Calculated properties

r2SCAN meta-GGA run on beta-Ga2O3 (C2/m), K on Ga's site, charge -2, on the Ga site with 6 O at 1.94 to 2.07 Å finished: Bader charge of Ga (one atom 3.3 Å from the defect's centre, the lower in value of 2 sorts there) = 1.90 e, Bader charge of Ga (mean over 2 atoms 3.3 Å from the defect's centre, the higher in value of 2 sorts there) = 2.00 e, Bader charge of Ga (mean over 2 atoms 3.4 Å from the defect's centre) = 1.91 e